DFT results

With r2SCAN, we obtain for orthorhombic InSr2Ba [Immm, no. 71] an EFG V_zz (Ba) of -7.76 ×10²¹ V/m², a (V_xx − V_yy)/V_zz at the Ba site of 0.51, a magnitude of C_Q(Ba) of 44.3 MHz, a highest NQR transition frequency for Ba of 23.1 MHz and a (V_xx − V_yy)/V_zz at the Sr site of 0.03.
Calculations on trigonal HgMgSe2 [P3m1, no. 156] with r2SCAN+rVV10 yield a square root of the c-axis mean-square displacement (MSD) of Mg at 298 K of 0.158 Å, a r.m.s. amplitude of thermal vibration of Mg transverse to the c-axis at T = 298 K of 0.138 Å, a square root of the c-axis mean-square displacement (MSD) of Hg at 298 K of 0.208 Å, a r.m.s. amplitude of thermal vibration of Hg transverse to the c-axis at T = 298 K of 0.200 Å, a square root of the c-axis mean-square displacement (MSD) of Se at 298 K of 0.150 Å and a r.m.s. amplitude of thermal vibration of Se transverse to the c-axis at T = 298 K of 0.145 Å.
Measurements on Li (Im-3m) find a shear modulus of 4.23 GPa (bcc), a Young's modulus of 11.7 GPa (bcc), a Poisson's ratio of 0.359 (bcc), a C11 of 13.42 GPa (bcc, single crystal, 298 K, adiabatic) and a C12 of 11.44 GPa (bcc, single crystal, 298 K). Calculations on body-centered cubic metallic lithium with optB86b-vdW yield a modulus of elasticity in shear (isotropic) of 4.45 GPa, a polycrystalline elastic modulus E of 12.0 GPa, an isotropic transverse contraction ratio of 0.351, a C11 of 14.5 GPa, a C12 of 12.9 GPa and a C13 of 12.9 GPa.
Calculations on O_i-W_Hf in m-hafnium dioxide with HSE06 (remark: shallow levels aren't counted) yield a highest stable q of 4 e.
With r2SCAN+SOC, we obtain for hexagonal Ga3MnY2 [P63/mmc, no. 194] a magnetic anisotropy constant K of 0.14 MJ/m³, an E_MCA of 0.10 meV per magnetic atom, a μ₀H_a of 1.0 T, a magnetic hardness parameter of 1.20 and an upper bound on (BH)_max of 24 kJ/m³.
With r2SCAN+rVV10 with HSE06 band edges, we obtain for Pnma Ca2GeO4(101) on R-3 CrGeTe3(0001) a VBO (Ca2GeO4 − CrGeTe3) of -0.97 eV and a CBO (Ca2GeO4 − CrGeTe3) of 3.93 eV.
Calculations on tetragonal Au2HgF8 [P4/mcc, no. 124] with r2SCAN+SOC yield a Seebeck coefficient at zero doping and 900 K with 1/τ(E) ∝ DOS(E) of -1091 μV/K.
Calculations on cubic InAs(110)/cuprite Cu2O(110) with r2SCAN+rVV10 yield an interface dipole potential step ΔV of 0.18 eV.
Calculations on electrons in Ca3(PO4)2 [R-3m] with HSE06+SOC yield a (PF/τ)_max (300 K) of 11 ×10¹⁰ W/(m K² s), a (PF/τ)_max (600 K) of 29 ×10¹⁰ W/(m K² s) and a (PF/τ)_max (900 K) of 51 ×10¹⁰ W/(m K² s).
With HSE06, we obtain for triclinic In2Mn3O8 [P-1, no. 2] a calculated E_gap of 0.16 eV.
With r2SCAN+rVV10, we obtain for Sr8AsN4 [F-43m] an occupation n_4s per As atom of 1.8, a centroid of the occupied As 4s PDOS (E_VBM = 0) of -9.25 eV, an occupation n_4p per As atom of 4.9, a centroid of the occupied As 4p PDOS (E_VBM = 0) of -1.14 eV, an occupation n_2p per N atom of 4.8 and a centroid of the occupied N 2p PDOS (E_VBM = 0) of -0.97 eV.
Calculations on tetragonal TaRuRhO6 [P42nm, no. 102] with r2SCAN yield a smallest spin wave velocity of 5.8 km s⁻¹.